{"formula": "AlAs", "sg": "F-43m", "case": "in uniaxial strain normal to (110), lateral lattice held", "xc": "HSE06 on r²SCAN geometries", "remark": "not checked against measurements", "uniaxial-strain theoretical strength σ_th (estimated at the strain of the r²SCAN stress peak) [GPa]": 17.1}